Simulation summary

Compound  Symmetry  Case  Theory  Remark  Result  experiment
TiNi3  I4/mmm  -  HSE06 hybrid DFT  -  electronic density of states near the Fermi level (within about 0.2 eV) 0.361 states/eV per atom; Fermi-surface average of v$_{F}$ 5.114 10⁵ m/s  -
Fe$_{2}$AlSi  P4/mmm, No. 123  -  r2SCAN-L  -  electronic density of states near the Fermi level (within about 0.2 eV) 0.891 states/eV per atom; Fermi-surface average of v$_{F}$ 2.710 10⁵ m/s  -
PdTaF$_{6}$  Fm$\bar{3}$m, No. 225  at a pressure of 6 GPa  optB88-vdW  doubtful: the average over energy may be far from the value at the Fermi level itself, and can even change the other way  electronic density of states near the Fermi level (within about 0.2 eV) 0.918 states/eV per atom  -
MgHgPbSnTe4  P2/m  -  r2SCAN meta-GGA  -  electronic density of states near the Fermi level (within about 0.2 eV) 0.198 states/eV per atom  -
L12 Ni3Fe  Pm-3m  -  HSE06 hybrid DFT  -  electronic density of states near the Fermi level (within about 0.2 eV) 0.176 states/eV per atom; spin polarisation of the electronic states near the Fermi level 49.92 %; maximum local spin moment 3.561 μB  ordered moment 2.99 μB (Cu3Au type, for Fe, ordered state)
Pt$_{4}$S  P$\bar{4}$2$_{1}$c, No. 114  at a pressure of 5 GPa  HSE06 hybrid DFT  -  electronic density of states near the Fermi level (within about 0.2 eV) 0.249 states/eV per atom  -
CsBi$_{2}$  Fd$\bar{3}$m, No. 227  -  DFT (PBEsol)  doubtful: the k-mesh, or the interpolation on it, may be too coarse  electronic density of states near the Fermi level (within about 0.2 eV) 0.335 states/eV per atom  -
Pd2B  P63/mmc  -  HSE06 hybrid DFT  -  electronic density of states near the Fermi level (within about 0.2 eV) 0.458 states/eV per atom  -
Hf2Ti2PdCu  Cmmm  -3.6% biaxial strain in the (001) plane  r2SCAN meta-GGA  -  electronic density of states near the Fermi level (within about 0.2 eV) 0.624 states/eV per atom; energy difference ΔE with respect to the unstrained lattice 26.89 meV atom⁻¹; mean in-plane stress σ$_{∥}$ (positive = tensile) -7.170 GPa  -
Ni4Cu3Zn  I4/mmm  -0.8% biaxial strain in the (100) plane  MGGAC  doubtful: the average over energy may be far from the value at the Fermi level itself, and can even change the other way  electronic density of states near the Fermi level (within about 0.2 eV) 1.061 states/eV per atom  -
IrGe  Pnma, No. 62  -  HSEsol  -  electronic density of states near the Fermi level (within about 0.2 eV) 0.397 states/eV per atom  -
Heusler TiPd$_{2}$Al  -  -  TM  -  electronic density of states near the Fermi level (within about 0.2 eV) 0.828 states/eV per atom; Fermi-surface average of v$_{F}$ 3.050 10⁵ m/s  -
Ti$_{3}$Rh$_{4}$Ni  P4/mmm, No. 123  -  revTPSS  doubtful: the average over energy may be far from the value at the Fermi level itself, and can even change the other way  electronic density of states near the Fermi level (within about 0.2 eV) 0.561 states/eV per atom  -
Zr$_{2}$Ti$_{4}$GeAs$_{2}$  Amm2, No. 38  -  WC  -  electronic density of states near the Fermi level (within about 0.2 eV) 0.545 states/eV per atom  -
oxygen difluoride  Fm$\bar{3}$m, No. 225  -  r2SCAN+D3(BJ)  -  electronic density of states near the Fermi level (within about 0.2 eV) 1.868 states/eV per atom; Fermi-surface average of v$_{F}$ 1.351 10⁵ m/s; ΔE relative to Pnma 1465 meV atom⁻¹  -
Ge$_{5}$Si$_{4}$C  Imm2, No. 44  biaxial ε$_{∥}$ = +3%, (001) plane  GFN1-xTB (tight binding)  -  electronic density of states near the Fermi level (within about 0.2 eV) 0.062 states/eV per atom  -
A15 V3Au  Pm-3n  -  DFT-LDA  -  electronic density of states near the Fermi level (within about 0.2 eV) 1.760 states/eV per atom  -
SnVS$_{2}$Se$_{2}$  P$\bar{3}$m1, No. 164  -  rVV10  -  electronic density of states near the Fermi level (within about 0.2 eV) 0.323 states/eV per atom; spin polarisation of the electronic states near the Fermi level 80.51 %; maximum local spin moment 1.213 μB; magneto-crystalline anisotropy energy (MAE) per volume (positive values favour an easy axis) -0.449 MJ/m³; orbital magnetic moment of the most magnetic element -0.017 μB; VRH shear modulus G 20.22 GPa  -
Sr$_{2}$IrInO$_{6}$  C2/m, No. 12  -  r2SCAN meta-GGA  -  electronic density of states near the Fermi level (within about 0.2 eV) 0.407 states/eV per atom; spin polarisation of the electronic states near the Fermi level -99.60 %; maximum local spin moment 1.161 μB  -
Ir$_{3}$Cu$_{5}$  P4mm, No. 99  -  r2SCAN meta-GGA  -  electronic density of states near the Fermi level (within about 0.2 eV) 0.952 states/eV per atom  -
Ta$_{6}$WPd  I4/mmm, No. 139  -  DFT (PBEsol)  -  electronic density of states near the Fermi level (within about 0.2 eV) 0.587 states/eV per atom; VRH shear modulus G 87.51 GPa; aggregate Young's modulus Y (VRH) 232.7 GPa; C$_{11}$ 362.9 GPa; C$_{12}$ 153.9 GPa; C$_{13}$ 180.3 GPa  -
Zr2Co3Ni  R-3m  -0.75% biaxial strain in the (10-10) plane  r2SCAN meta-GGA  -  electronic density of states near the Fermi level (within about 0.2 eV) 1.200 states/eV per atom; energy difference ΔE with respect to the unstrained lattice 1.628 meV atom⁻¹; mean in-plane stress σ$_{∥}$ (positive = tensile) -2.720 GPa  -
Ti$_{2}$NiSi$_{2}$  P4/mbm, No. 127  -  DFT (PBEsol)  -  electronic density of states near the Fermi level (within about 0.2 eV) 0.583 states/eV per atom; VRH shear modulus G 109.2 GPa; aggregate Young's modulus Y (VRH) 270.4 GPa; C$_{11}$ 298.4 GPa; C$_{12}$ 104.4 GPa; C$_{13}$ 123.4 GPa  -
U$_{2}$Mn  P6/mmm, No. 191  -  PBEsol+SOC  -  electronic density of states near the Fermi level (within about 0.2 eV) 1.673 states/eV per atom; maximum local spin moment 1.491 μB; highest atom-resolved orbital moment m$_{L}$ in absolute value 0.017 μB  -